First-principles data

α-cristobalite SiO2(101) (Si-H coverage 4.9 nm⁻²), (1-ethyl-1,4-cyclohexadiene)(ethylbenzene)ruthenium adsorbed, 1.63 nm² supercell
functional: r2SCAN+rVV10
shortest adsorbate–surface H–Si distance (H of the adsorbate, Si of the surface): 2.95 Å
largest Ru-C bond stretch on adsorption: 3 %
net molecular charge in the adsorbed state (Bader partitioning): 0.00 e

pristine W(110), Mo(CO)6 adsorbed on a full inhibitor layer of aniline (bound by aniline → C6H6N* + ½ H2; 2.7 per nm²), 1.48 nm² supercell
functional: rev-vdW-DF2//r2SCAN+rVV10
remark: not checked against measurements
molecular E_ads, negative for exothermic adsorption: -0.50 eV

non-crystalline HfO2 with 6.7 surface OH groups per square nanometer, reaction O-H* + InCp → O-In* + CpH (InCp = (cyclopentadienyl)indium), cell footprint 1.19 nm², gas pressure set to 10 Pa
functional: transition-state theory on optB88-vdW//r2SCAN+rVV10
remark: r2SCAN+rVV10 missed its lab check on sticking probabilities; one patch of a glass that a learned potential made
lg(r_net / s⁻¹) per site, competing pathways excluded, T = 150 °C: 2.3
lg(r_net / s⁻¹) per site, competing pathways excluded, T = 250 °C: 1.9
lg(r_net / s⁻¹) per site, competing pathways excluded, T = 350 °C: 1.6
lg(r_net / s⁻¹) per site, competing pathways excluded, T = 450 °C: 1.4

pristine Ru(0001), tricarbonyl(trimethylenemethane)ruthenium adsorbed on a full inhibitor layer of octylphosphonic acid (bound by OctPO3H2 → PC8H18O3* + ½ H2; 5.7 per nm²), 1.57 nm² supercell
functional: r2SCAN+rVV10
remark: not checked against measurements
molecular E_ads, negative for exothermic adsorption: -0.34 eV

clean (100) surface of TiN, Mo(CO)6 adsorbed on a full inhibitor layer of butanethiol (bound by BuSH → C4H9S* + ½ H2; 5.6 per nm²), less one molecule per cell,, 1.78 nm² supercell
functional: optB88-vdW//r2SCAN+rVV10
remark: not checked against measurements; the reference layer relaxed to a lower form
molecular E_ads, negative for exothermic adsorption: -0.56 eV

O-precovered Mo(110) (θ = 0.5 ML, threefold hollows, 2×1 structure), reaction Hf(NMe2)4 → HfC6H18N3* + C2H6N* (Hf(NMe2)4 = tetrakis(dimethylamido)hafnium) at a full inhibitor layer of butanethiol (bound by BuSH → C4H9S* + ½ H2; 5.0 per nm²), less one molecule per cell,, cell footprint 1.82 nm², gas pressure set to 10 Pa
functional: transition-state theory on r2SCAN+rVV10
remark: not checked against measurements; from a constrained structure, not a true saddle; the inhibitors move aside, over an unknown barrier; the reference layer relaxed to a lower form; with estimated vibrations
log10 A (s⁻¹), reaction from the adsorbed state, 250 °C: 7.8
log10 of the surface reaction rate constant relative to the adsorbed state, k in s⁻¹, T = 250 °C: -21.6

pristine Cu(111), TiBr4 adsorbed on a full inhibitor layer of butanethiol (bound by BuSH → C4H9S* + ½ H2; 6.1 per nm²), less one molecule per cell,, 1.48 nm² supercell
functional: transition-state theory on r2SCAN+rVV10
remark: not checked against measurements; with estimated vibrations
Arrhenius activation energy E_a,des for desorption of the intact molecule, T = 400 °C: 0.72 eV
log10 A (s⁻¹), molecular desorption, 400 °C: 16.8
log10[k_des,mol (s⁻¹)] at 250 °C: 9.8
log10[k_des,mol (s⁻¹)] at 400 °C: 11.4
log10[k_des,mol (s⁻¹)] at 550 °C: 12.4

H-passivated Ge(100)-2×1 with each dimer atom bonded to one H, reaction MoO2Cl2 → MoO2Cl* + Cl*, 1.28 nm² supercell
functional: optB88-vdW//r2SCAN+rVV10
remark: r2SCAN+rVV10 missed its lab check on barriers; a lower path may exist
activation energy from the adsorbed state: 1.55 eV
energy of the transition state with respect to the separated reactants: 1.02 eV

Si(100)-(2×1) surface with one OH and one H per dimer and all OH groups aligned on one side of the row, reaction Si-H* + Ru(tmm)(CO)3 → Si-Ru(CO)3(tmm·H)* (Ru(tmm)(CO)3 = tricarbonyl(trimethylenemethane)ruthenium) at a full inhibitor layer of (dimethylamino)trimethylsilane (bound by SiMe3(NMe2) + H* → SiC3H9* + C2H7N; 3.4 per nm²), 1.18 nm² supercell
functional: optB88-vdW//r2SCAN+rVV10
remark: not checked against measurements; a surface atom is drawn up, over an unknown barrier; an electron may have moved between the precursor and the surface; from a constrained structure, not a true saddle; its electronic state is in doubt; other bonds change too
energy of the transition state with respect to the separated reactants: 5.46 eV
activation energy from the adsorbed state: 6.01 eV
ΔE_TS, inhibited minus uninhibited surface, each at its best site: 4.46 eV